First-principles data

We ran r²SCAN on Cd diffusing interstitially in Si₂Ti [Fddd] (axes a < b < c) and found that its Bader charge of Cd in the lowest-energy configuration is -0.15 e, its μ(Cd) in the lowest-energy state is 0 μB, its ground-state relaxation volume is 27.9 Å^3, its d_min(Cd-Si) in the lowest-energy configuration is 2.60 Å and its d_min(Cd-Ti) in the lowest-energy configuration is 2.71 Å.
We ran r²SCAN on Br on Te's site next to a vacancy of Cd in zinc-blende CdTe [F-43m] (charge -1, atom: Cd with 3 Te at 2.82 Å and 1 Br at 2.84 Å, 2.8 Å from the defect) and found that its net Bader charge on Cd in the ground state is 0.67 e and its Δq_Bader(Cd) relative to the pristine bulk is 0.07 e.
We ran r²SCAN on vacancy-mediated migration of Cd in AlOs [Pm3̄m] (on Os's site, paired with a vacancy of Os) and found that its Bader charge of Cd in the lowest-energy configuration is -0.45 e, its μ(Cd) in the lowest-energy state is 0 μB, its ground-state relaxation volume is 5.2 Å^3, its d_min(Cd-Al) in the lowest-energy configuration is 2.72 Å and its d_min(Cd-Os) in the lowest-energy configuration is 2.94 Å.